DFT results

With PBE+D3, we obtain for Ga2Al2PSb3 [Pm] (+0.75% biaxial strain in the (001) plane) an elastic strain energy of 0.932 meV atom⁻¹ and an average in-plane normal stress (+ tensile, − compressive) of 0.873 GPa.
Calculations on Mo6RuNi [Pm-3] (-3% uniaxial strain along [001]) with PET-OMat-S (machine-learned potential) yield an elastic strain energy of 15.04 meV atom⁻¹ and a uniaxial normal stress (compression negative) of -11.91 GPa.
With PET-OMat-S (machine-learned potential), we obtain for ordered Sc0.25In0.25Al0.5N [P2/m, No. 10] (biaxial ε∥ = +2%, (001) plane) an elastic strain energy of 11.94 meV atom⁻¹ and an average in-plane normal stress (+ tensile, − compressive) of 8.857 GPa.
With MACE-MPA-0 (machine-learned potential), we obtain for ordered Hf0.25Zr0.5Ti0.25O2 [C222, No. 21] (ε_[100] = -1%, uniaxial) an elastic strain energy of 0.553 meV atom⁻¹ and a uniaxial normal stress (compression negative) of -1.266 GPa.
With GGA-PBEsol, we obtain for Co3InPbS2 [R-3m, No. 166] (biaxial ε∥ = -3%, (0001) plane) an elastic strain energy of 25.14 meV atom⁻¹ and an average in-plane normal stress (+ tensile, − compressive) of -9.091 GPa.
With PET-MAD-S 1.6 (machine-learned potential), we obtain for Ti3Ta3Al2C4 [P-3m1, No. 164] (under +3% shear between [1-100] and [0001]) an elastic strain energy of 5.366 meV atom⁻¹ and a shearing stress of 4.406 GPa.
With r²SCAN, we obtain for defect chalcopyrite CdAl2S4 [I-4] (+2.4% biaxial strain in the (110) plane, other dimensions held) an elastic strain energy of 7.862 meV atom⁻¹ and an average in-plane normal stress (+ tensile, − compressive) of 2.367 GPa.
Calculations on Ta2Nb4AsP5 [Cm, No. 8] (ε_[001] = -1%, uniaxial) with GGA-PBE yield an elastic strain energy of 1.089 meV atom⁻¹ and a uniaxial normal stress (compression negative) of -2.083 GPa.
With MACE-MPA-0 (machine-learned potential), we obtain for ordered Ta0.5Nb0.5N [Pmm2, No. 25] (under +1.5% shear between [100] and [001]) an elastic strain energy of 0.985 meV atom⁻¹ and a shearing stress of 1.932 GPa.
With PET-OMat-S (machine-learned potential), we obtain for KLaTi2O6 [I-42m, No. 121] (biaxial ε∥ = +3%, (001) plane) an elastic strain energy of 19.03 meV atom⁻¹ and an average in-plane normal stress (+ tensile, − compressive) of 8.025 GPa.
Calculations on BaSrO2 [R-3m] (+2.25% shear strain between [0001] and [11-20]) with GGA-PBEsol yield an elastic strain energy of 1.495 meV atom⁻¹ and a shearing stress of 1.155 GPa.
Calculations on AlBiFe2O6 [R3, No. 146] (ε_[0001] = +0.75%, uniaxial) with MACE-MPA-0 (machine-learned potential) yield an elastic strain energy of 0.352 meV atom⁻¹ and a uniaxial normal stress (compression negative) of 1.286 GPa.